compound; space group; functional; result
BeHgMgS3; No. 44; HSE06 hybrid DFT; "onset of strong absorption (10 per μm) 3.510 eV; reflectance at 589 nm 17.50 %; refractive index at 589 nm 2.438; extinction coefficient at 589 nm 0.000; refractive index at 193 nm 2.759; extinction coefficient at 193 nm 0.727"
CsClF6; No. 148; HSE06 hybrid DFT; "onset of strong absorption (10 per μm) 4.671 eV; reflectance at 589 nm 6.724 %; refractive index at 589 nm 1.700; extinction coefficient at 589 nm 0.000"